Computed values

At the DFT (PBE) level, As on the S site in spinel CuTi2S4 (Fd-3m) (6.25% As-doped) (remark: doubtful) shows a N(E) within ~0.4 eV of EF of 0.441 states/eV per atom.